DFT results

Pnma SrIn2O4(101) on P63mc ZnO(10-10)
functional: r²SCAN+rVV10 with HSE06 band edges
valence band step from ZnO to SrIn₂O₄: -1.17 eV
conduction band step from ZnO to SrIn₂O₄: -0.208 eV